Computed values

[HSE06] MgO in Fm-3m, Sn on Mg's site, charge +1, spin 1/2, about Oh symmetry, nucleus: Sn with 6 O at 2.18 Å, part of the defect and with the most spin (remark: this charge is never the stable one): local spin population from Voronoi analysis = 0.332 electrons, s-orbital spin population in the atom's PAW sphere = 0.502 electrons, p-orbital spin population in the atom's PAW sphere = -0.010 electrons, Nd↑ − Nd↓ in the atom's PAW sphere = -0.007 electrons
[DD-PBE0 on HSE06 geometries] ferroelectric orthorhombic hafnium oxide, complex formed by a Ta dopant on a Hf site and a Si dopant on a Hf site (TaHf–SiHf), charge -2, spin 1/2, about C1 symmetry, nucleus: Hf with 7 O at 2.05 to 2.30 Å, 3.47 Å from the atom with the most spin (remark: the electron may be partly the host's own): local spin population from Voronoi analysis = 0.002 electrons
[PBEsol on HSE06 geometries] 4H-silicon carbide, complex formed by a B dopant on a C site and an As dopant on a Si site (BC–AsSi), 4H polytype, charge +1, spin 1/2, on the quasi-cubic site of C and the quasi-cubic site of Si, about C1 symmetry, nucleus: Si with 4 C at 1.88 to 1.91 Å, 4.77 Å from the atom with the most spin (remark: probably depends on the cell's size): local spin population from Voronoi analysis = 0.012 electrons
[HSE06] bixbyite yttrium oxide, complex formed by an O interstitial and a Zr dopant on an Y site (O(i)–Zr(Y)), charge 0, spin 1/2, on the Y site with 6 O at a mean 2.28 Å, about C1 symmetry, nucleus: Zr with 7 O at 2.12 to 2.25 Å, part of the defect, 2.12 Å from the atom with the most spin (remark: this charge is never the stable one): local spin population from Voronoi analysis = -0.017 electrons, s-orbital spin population in the atom's PAW sphere = -0.003 electrons, p-orbital spin population in the atom's PAW sphere = -0.001 electrons, Nd↑ − Nd↓ in the atom's PAW sphere = -0.012 electrons
[PBEsol on HSE06 geometries] beta-Si3N4 in P63/m, Hf on Si's site next to Si on N's site, charge -2, spin 1/2, on the N site with 3 Si at a mean 1.74 Å, about C1 symmetry, nucleus: Si with 4 N at 1.70 to 1.75 Å, 5.11 Å from the atom with the most spin: local spin population from Voronoi analysis = 0.011 electrons
[r2SCAN on HSE06 geometries] A-lanthanum oxide, complex formed by an O-site vacancy and a Si dopant on a La site (VO–SiLa), charge +2, spin 1/2, on the O site with 6 La at a mean 2.73 Å, about Cs symmetry, nucleus: La with 6 O at 2.33 to 2.66 Å, 3.85 Å from the atom with the most spin, mean of 2 alike: local spin population from Voronoi analysis = 0.153 electrons
[PBEsol on HSE06 geometries] ordered Hf0.5Zr0.5O2 in Pc, complex formed by an Y dopant on a Zr site and a C dopant on an O site (YZr–CO), polar orthorhombic phase, Hf and Zr in alternate (001) planes, charge 0, spin 1/2, on the O site with 2 Hf and 1 Zr at a mean 2.11 Å, about C1 symmetry, nucleus: Hf with 6 O at 2.09 to 2.38 Å and 1 C at 2.21 Å, 2.21 Å from the atom with the most spin (remark: this charge is never the stable one): local spin population from Voronoi analysis = 0.070 electrons
[DD-PBE0 on HSE06 geometries] wurtzite AlN in P63mc, Hf on Al's site next to a vacancy of Al, charge 0, spin 1, about Cs symmetry, nucleus: Al with 4 N at 1.87 to 1.89 Å, 1.87 Å from the atom with the most spin, mean of 2 alike, the lower in isotropic coupling's size of 2 such: local spin population from Voronoi analysis = 0.001 electrons
[r2SCAN on HSE06 geometries] diamond cubic silicon in Fd-3m, Be in an interstitial position (Be(i)), charge +1, spin 1/2, about D3d symmetry, nucleus: Si with 4 Si at 2.35 to 2.36 Å, 3.56 Å from the atom with the most spin, mean of 2 alike: local spin population from Voronoi analysis = 0.011 electrons
[HSE06] α-quartz silica in P3221, Re dopant on a Si site (ReSi), charge +2, spin 1/2, about C2 symmetry, nucleus: Si with 4 O at 1.58 to 1.73 Å, 3.28 Å from the atom with the most spin, mean of 2 alike: local spin population from Voronoi analysis = 0.003 electrons, p-orbital spin population in the atom's PAW sphere = 0.001 electrons, Nd↑ − Nd↓ in the atom's PAW sphere = 0.001 electrons
[HSE06] baddeleyite (zirconia), complex formed by a Nb dopant on a Zr site and a C dopant on an O site (NbZr–CO), charge -2, spin 1/2, on the O site with 4 Zr at a mean 2.21 Å, about C1 symmetry, nucleus: Nb with 1 C at 2.02 Å and 6 O at 2.10 to 2.33 Å, part of the defect and with the most spin: local spin population from Voronoi analysis = 0.730 electrons, s-orbital spin population in the atom's PAW sphere = 0.004 electrons, p-orbital spin population in the atom's PAW sphere = 0.006 electrons, Nd↑ − Nd↓ in the atom's PAW sphere = 0.709 electrons
[r2SCAN on HSE06 geometries] ZB indium phosphide, complex formed by a P-on-In antisite defect and a C dopant on a P site (PIn–CP), charge 0, spin 1/2, about Cs symmetry, nucleus: In with 4 P at 2.56 to 2.57 Å, 6.57 Å from the atom with the most spin: local spin population from Voronoi analysis = 0.009 electrons
[r2SCAN on HSE06 geometries] zircon-type hafnium silicate, complex formed by a P dopant on a Si site and a La dopant on a Hf site (PSi–LaHf), charge -1, spin 1/2, about C1 symmetry, nucleus: P with 4 O at 1.58 to 1.68 Å, part of the defect and with the most spin (remark: this charge is never the stable one): local spin population from Voronoi analysis = 0.485 electrons
[DD-PBE0 on HSE06 geometries] zinc-blende gallium arsenide in F-43m, complex formed by a Ga-on-As antisite defect and a Ga-on-As antisite defect (GaAs–GaAs), charge +1, spin 1/2, about Cs symmetry, nucleus: Ga with 4 As at 2.44 to 2.45 Å, 5.72 Å from the atom with the most spin, mean of 2 alike (remark: the ground state is unsure): local spin population from Voronoi analysis = 0.021 electrons
[PBEsol on HSE06 geometries] corundum (alumina), complex formed by an O interstitial and a Si dopant on an Al site (O(i)–Si(Al)), charge 0, spin 1/2, about C1 symmetry, nucleus: Si with 6 O at 1.70 to 1.95 Å, part of the defect, 3.72 Å from the atom with the most spin (remark: this charge is never the stable one): local spin population from Voronoi analysis = 0.006 electrons
[r2SCAN on HSE06 geometries] wurtzite zinc oxide in P63mc, complex formed by a Na dopant on a Zn site and an Ag dopant on a Zn site (NaZn–AgZn), charge 0, spin 1, about Cs symmetry, nucleus: Zn with 4 O at 1.95 to 1.96 Å, 3.35 Å from the atom with the most spin, mean of 2 alike: local spin population from Voronoi analysis = 0.011 electrons
[r2SCAN on HSE06 geometries] ZrSiO4 (zirconium silicate) in I41/amd, F dopant on an O site (FO), charge 0, spin 1/2, about Cs symmetry, nucleus: F with 1 Si at 1.65 Å and 1 Zr at 2.28 Å, part of the defect, 2.83 Å from the atom with the most spin (remark: this charge is never the stable one): local spin population from Voronoi analysis = 0.053 electrons
[PBEsol on HSE06 geometries] sinoite (disilicon dinitride oxide), Ni dopant on a Si site (NiSi), charge 0, spin 2, about C1 symmetry, nucleus: Si with 1 O at 1.61 Å and 3 N at 1.71 to 1.75 Å, 3.09 Å from the atom with the most spin: local spin population from Voronoi analysis = 0.012 electrons
[HSE06] germanium-I, complex formed by substitutional P and substitutional Bi (PGe–BiGe), at the measured lattice, charge +1, spin 1/2, about Cs symmetry, nucleus: Ge with 3 Ge at 2.43 Å and 1 Bi at 2.70 Å, 4.48 Å from the atom with the most spin (remark: this charge is never the stable one): local spin population from Voronoi analysis = 0.069 electrons, s-orbital spin population in the atom's PAW sphere = 0.002 electrons, p-orbital spin population in the atom's PAW sphere = 0.032 electrons, Nd↑ − Nd↓ in the atom's PAW sphere = 0.001 electrons
[HSE06] cassiterite (tin dioxide), Pd dopant on a Sn site (PdSn), charge +1, spin 1/2, about C2v symmetry, nucleus: Sn with 6 O at 2.02 to 2.27 Å, 2.27 Å from the atom with the most spin, mean of 2 alike: local spin population from Voronoi analysis = -0.005 electrons, s-orbital spin population in the atom's PAW sphere = -0.002 electrons, p-orbital spin population in the atom's PAW sphere = -0.004 electrons, Nd↑ − Nd↓ in the atom's PAW sphere = -0.002 electrons
[DD-PBE0 on HSE06 geometries] zinc-blende Si0.5Ge0.5, Co in an interstitial position (Co(i)), an ordered alloy, charge +1, spin 1, about Td symmetry, nucleus: Si with 4 Ge at 2.40 to 2.44 Å and 1 Co at 2.45 Å, 2.45 Å from the atom with the most spin, mean of 4 alike: local spin population from Voronoi analysis = 0.033 electrons
[HSE06] zinc-blende gallium phosphide in F-43m, complex formed by a Si dopant on a Ga site and a N dopant on a P site (SiGa–NP), charge 0, spin 1/2, about Cs symmetry, nucleus: Ga with 4 P at 2.35 to 2.41 Å, 4.07 Å from the atom with the most spin, mean of 2 alike (remark: probably depends on the cell's size): local spin population from Voronoi analysis = 0.026 electrons, s-orbital spin population in the atom's PAW sphere = 0.012 electrons, p-orbital spin population in the atom's PAW sphere = 0.010 electrons, Nd↑ − Nd↓ in the atom's PAW sphere = 0.002 electrons
[r2SCAN on HSE06 geometries] C in Fd-3m, Be on C's site next to Mg on C's site, charge -1, spin 1/2, about Cs symmetry, nucleus: C with 4 C at 1.53 to 1.55 Å, 2.38 Å from the atom with the most spin, mean of 2 alike: local spin population from Voronoi analysis = 0.035 electrons
[DD-PBE0 on HSE06 geometries] wurtzite gallium nitride, complex formed by a P dopant on a N site and a Be dopant on a Ga site (PN–BeGa), charge 0, spin 1/2, about Cs symmetry, nucleus: P with 3 Ga at 2.24 to 2.25 Å and 1 Be at 2.25 Å, part of the defect and with the most spin: local spin population from Voronoi analysis = 0.459 electrons
[PBEsol on HSE06 geometries] beta-Ga2O3 in C2/m, Be on Ga's site next to Cl on O's site, charge +1, spin 1/2, on the Ga site with 4 O at a mean 1.84 Å and the O site with 3 Ga at a mean 1.91 Å, about C1 symmetry, nucleus: Ga with 4 O at 1.82 to 1.94 Å, 1.94 Å from the atom with the most spin: local spin population from Voronoi analysis = -0.003 electrons
[r2SCAN on HSE06 geometries] alpha-quartz germanium dioxide, complex formed by a Ge-site vacancy and a F dopant on an O site (VGe–FO), charge 0, spin 1/2, about C1 symmetry, nucleus: F with 1 Ge at 1.71 Å, part of the defect, 2.91 Å from the atom with the most spin: local spin population from Voronoi analysis = 0.000 electrons